First-principles data

| Compound | Symmetry | System | Functional | Remark | Result |
|---|---|---|---|---|---|
| wurtzite AlN co-doped with Mg (8.33% of cation sites) and Si (8.33% of cation sites) | - | (0001) epitaxial film, -1% biaxial strain, alloy modeled by one Al40Mg4Si4N48 SQS | GGA-PBEsol | the same calculation in r2SCAN+rVV10 missed its lab check | electromechanical coupling kt² 5.7 % |
| amorphous In-Zn oxide (In:Zn = 2:1) | - | Zn atom (bonded to 4 O; 3.20 Å from the defect) at interstitial H (charge +1; as a hydroxyl; nearest metals Zn at 2.4 Å, In at 2.7 Å, In at 2.7 Å, Zn at 2.8 Å and In at 2.9 Å) | LAK on r2SCAN geometries | such values missed their lab check; a learned potential made the glass; includes a lasting rearrangement of the glass | quadrupole coupling C_Q of ⁶⁷Zn 25.2 MHz |
| solid In(iPr-guan)3 | - | molecular solid crystallizing in P-1, primitive cell containing 2 formula units | r2SCAN+rVV10//rev-vdW-DF2 | the same calculation in rev-vdW-DF2 missed its lab check on differences between like compounds | static sublimation energy (no vibrations) 160.5 kJ/mol; sublimation enthalpy at 298 K 156.9 kJ/mol |
| the gas-phase dissociative ionization e⁻ + IrBr(CO)3 → IrBr(CO)2⁺ + CO + 2 e⁻ | - | - | ωB97M-V//ωB97X-D3(BJ) | not checked against measurements | thermochemical threshold energy at 0 K 10.65 eV |
| C3≡Si• dangling bond near the Al2O3/4H-SiC(0001) interface | - | 0.9 Å into the 4H-SiC from interface 1, the Si face, (0001), of 4H-SiC against Al2O3, total charge 0, reaction: Si• + H2 → Si-H + H | r²SCAN | one path at one site in one model; a doubtful saddle; no saddle lies above both ends; the H2 is bound to the site; the same calculation in HSE06 missed its lab check | forward barrier 0.23 eV |
| WSi2 | I4/mmm | free-standing 0.45 nm thick (110) film, 2 atomic layers, 300 K, current along [1-1-1] | PBEsol + non-self-consistent spin-orbit coupling on rescaled r2SCAN geometries | not checked against measurements | ballistic conductance per width (Fermi level shifted by -0.2 eV) 4.22 G₀/nm; ballistic conductance per width (Fermi level shifted by -0.1 eV) 4.35 G₀/nm; ballistic conductance per width (Fermi level shifted by +0.1 eV) 4.88 G₀/nm; ballistic conductance per width (Fermi level shifted by +0.2 eV) 4.85 G₀/nm |
| a free-standing (100) film of 6 cation layers cut from brookite (Pbca) TiO2 | - | indexed on a 9.2 × 5.4 × 5.1 Å cell, with 1 × (O replaced by 2 Cl) on each face per 28 Å² cell | HSE06 on r2SCAN+rVV10 geometries | not checked against measurements; these methods wrongly put other TiO2 phases below rutile | energy relative to the bulk rutile (P42/mnm) phase and free HCl and H2O at 0 K 163.8 meV per cation; energy of the crystal that it was cut from relative to the bulk rutile (P42/mnm) phase -41.7 meV per cation |
| m-ZrO2 (011) slab in vacuum (P21/c, 8 cation layers) | - | 2 O replaced by 2 F apiece on each surface per 38 Å² cell | r2SCAN+rVV10 | not checked against measurements | surface energy (mean of both faces, relative to the crystal and free HF and H2O at 0 K) -0.38 J/m²; energy relative to the bulk monoclinic (P21/c) phase and free HF and H2O at 0 K -111.6 meV per cation; energy change from the bare film (per O replaced by 2 F, taking up HF and giving off H2O, negative if favorable) -2.579 eV; magnitude of the difference between its faces' vacuum levels 0.01 eV; change in ionisation energy from the bare film (from the bulk band edge, mean of both faces) 3.28 eV |